Simulation summary

We ran r²SCAN+rVV10 on MgHgSn2P4 (I-4) and found that its ⟨V_Bader⟩(Mg) is 6.8 Å³, its ⟨V_Bader⟩(Hg) is 26.3 Å³, its ⟨V_Bader⟩(Sn) is 22.2 Å³ and its ⟨V_Bader⟩(P) is 30.5 Å³.